Relaxed structures from a DFT study of C on Al's site in GaAlAs2 (P-4m2)

They can include metastable forms and reference structures, such as a clean host or a free molecule. Learned potentials proposed many of the starting structures, and made any amorphous part.

A periodic cell (Al11As24CGa12, charge -1), relaxed in r2SCAN with forces of up to 0.23 eV/Å left:
48
Lattice="-4.0142 -8.0284 -5.6691 4.0142 -8.0284 5.6691 -8.0284 4.0142 5.6691" pbc="T T T"
Ga -3.98 -7.986 -5.601
Al -2.018 -9.989 -2.816
Al -5.932 -5.998 -2.827
C -2.005 -6.017 -2.822
As -2.017 -7.852 -1.603
As -2.026 -4.178 -1.581
As -1.98 -12.045 -1.408
As -6.025 -8.017 -1.433
As -6.036 -3.995 -1.402
Ga -3.964 -8.008 -0.072
Ga -0.064 -8.014 -0.071
Ga -3.969 -4.018 -0.06
Ga -0.071 -4.021 -0.055
Ga -3.997 -12.044 0
Ga 0.035 -12.082 0.072
Ga -8.056 -3.967 0.063
As -3.999 -10.015 1.398
As -0.007 -10.02 1.417
As -8.039 -6.026 1.424
As -4.016 -6.021 1.398
As -0.006 -6.024 1.402
As -4.047 -2.019 1.413
As -0.014 -2.017 1.421
As 0.227 -14.046 1.581
As -8.245 -2.015 1.568
Al -6.006 -10.029 2.831
Al -2.005 -10.031 2.841
Al -6.02 -6.026 2.826
Al -2.015 -6.03 2.826
Al 2.002 -6.027 2.846
Al -6.101 -2.015 2.818
Al -2.028 -2.003 2.832
Al 2.003 -10.082 2.855
As -6.029 -4.018 4.237
As -2.003 -4.021 4.241
As -6.037 -0.007 4.24
As -6.02 -12.036 4.251
As -6.019 -8.028 4.25
As -2.028 -8.029 4.265
As 2.035 -8.035 4.265
Ga -4.044 -8.079 5.727
Ga 0.01 -8.031 5.67
Ga -4.016 -4.022 5.669
Ga -4.021 0 5.662
As -4.007 -6.027 7.095
As 0.045 -6.02 7.101
As -4.014 -2.01 7.093
Al -1.986 -6.019 8.508

A periodic cell (Al11As24CGa12, charge -1), relaxed in r2SCAN with forces of up to 0.18 eV/Å left:
48
Lattice="-4.0142 -8.0284 -5.6691 4.0142 -8.0284 5.6691 -8.0284 4.0142 5.6691" pbc="T T T"
Al -5.981 -6.005 -2.926
As -2.007 -11.977 -1.461
As -6.003 -8.014 -1.481
As -1.778 -7.749 -1.541
As -1.797 -4.303 -1.524
As -6.04 -4.031 -1.416
Ga -3.926 -7.92 -0.13
Ga -0.038 -15.962 0.021
Ga -0.046 -12.121 0.039
Ga -7.988 -8.042 -0.029
Ga -8.092 -4.04 -0.012
Ga -3.951 -4.038 -0.041
Ga 0.034 -8.101 0.093
Ga 0.04 -3.957 0.076
As -3.959 -9.981 1.322
As -8.021 -6.031 1.392
As -4.004 -6.024 1.416
As -8.361 -2.01 1.437
As 0.143 -14.04 1.505
As 0.002 -10.111 1.479
As 0.027 -6.033 1.452
As -4.16 -2.065 1.468
As -0.017 -1.935 1.45
Al -2.024 -10.057 2.849
Al -5.969 -9.998 2.78
Al -6.026 -6.01 2.815
Al -10.008 -5.893 2.806
Al -2.084 -2.004 2.784
Al -2.005 -6.048 2.85
Al 2.016 -6.04 2.86
Al -6.688 -2.01 3.166
C -8.873 -2.007 3.43
As -6.05 -12.016 4.19
As 1.984 -8.115 4.236
As -6.069 -8.012 4.217
As -2.006 -4.011 4.219
As -2.054 -8.063 4.274
As -6.038 -4.06 4.291
As -6.016 0.052 4.277
Ga -3.998 -3.996 5.648
Ga 0.006 -4.014 5.634
Ga -0.022 -8.113 5.7
Ga -4.101 -8.003 5.672
As -4.001 -6.007 7.067
As -0.003 -6.032 7.051
As -4.003 -2.006 7.085
Al -5.975 -6.162 8.499
Al -1.997 -6.013 8.481

A periodic cell (Al11As24CGa12, charge -2, atomic moments summing to 0.4 μB), relaxed in r2SCAN with forces of up to 0.25 eV/Å left:
48
Lattice="-4.0142 -8.0284 -5.6691 4.0142 -8.0284 5.6691 -8.0284 4.0142 5.6691" pbc="T T T"
Al -6.007 -6.026 -2.885
Al -2.038 -9.878 -2.74
As -1.926 -7.639 -1.648
As -1.818 -4.22 -1.583
As -2.037 -12.007 -1.45
As -6.031 -8.03 -1.437
As -6.083 -4.038 -1.383
Ga -3.902 -8.106 -0.149
Ga -0.08 -8.016 -0.07
Ga -3.936 -4.15 -0.125
Ga -8.006 -7.994 0.019
Ga -0.087 -15.986 0.071
Ga -0.079 -12.123 0.06
Ga -8.124 -3.967 0.102
As -4.035 -10.063 1.421
As -0.037 -10.039 1.404
As -4.012 -6.111 1.378
As 0.001 -6.028 1.405
As -3.992 -2.099 1.354
As 0.016 -1.98 1.447
As 0.1 -14.05 1.533
As -8.057 -6.011 1.475
As -8.112 -1.929 1.624
Al -2.032 -10.073 2.848
Al -6.005 -6.029 2.824
Al -2.018 -6.047 2.816
Al 1.98 -6.025 2.846
Al -6.01 -2.015 2.849
Al -2.01 -2.007 2.816
Al -6.023 -10.037 2.858
C -8.98 -1.87 3.42
As 1.969 -8.082 4.222
As -6.026 -4.026 4.248
As -2.02 -4.026 4.223
As -6.088 -12.037 4.276
As -2.063 -8.056 4.256
As -6.074 -8.02 4.261
As -5.982 0.005 4.252
Ga -0.034 -8.074 5.66
Ga -4.083 -8.036 5.707
Ga -4.018 -4.002 5.66
Ga -0.012 -4.042 5.663
Ga -7.994 0.023 5.675
As -0.028 -6.054 7.085
As -4.015 -5.999 7.089
As -4.022 -1.999 7.098
Al -6.04 -6.1 8.466
Al -2.016 -6.013 8.531
